At the r2SCAN+rVV10 level, rhombohedral K3TaSeS3 (R3m, #160) shows a bulk modulus B of 21 GPa.